First-principles data

We ran PET-OMat-S (machine-learned potential) on Cu2In3 (space group P-3m1) and found that its formation energy from the elements is 0.03 eV/atom. We ran HSE06 hybrid DFT on Na2HgS2 (space group I4/mmm) and found that its formation energy from the elements is -0.84 eV/atom. When Br2HgI2Pb (space group C2/m) is calculated with HSE06+D3(BJ), the formation energy from the elements is -0.87 eV/atom. When C2MoSc2 (space group C2/c) is calculated with HSE06 hybrid DFT, the formation energy from the elements is -0.58 eV/atom.